Calculated properties

compound, system, functional, remark, net per-cycle Mo growth at 100 °C [atoms/nm²], net per-cycle Mo growth at 200 °C [atoms/nm²], net per-cycle Mo growth at 400 °C [atoms/nm²]
"thermal ALD of Mo on Mo(110) from MoO2(acac)2, then Al(CH3)3", "doses: 10 Pa for 2 s then 100 Pa for 10 s, with 5 s purges, acac: acetylacetonate", a mean-field microkinetic model on optB88-vdW//rev-vdW-DF2 (worse than guessing on published processes), "this model missed its lab check; the model has no sink for the precursor's carbon, so any that stays limits growth; saturation is unsure, as dense layers rebuild the surface; no growth of Mo, with solid C favoured; that may be false, as this functional puts deposition too far uphill", 0.00, 0.00, 0.00